Computed values

Calculations on cubic Ga4PN3 (P-43m) with PBE yield an energy of mixing from GaN and GaP in the F-43m structure of 199.0 meV/atom.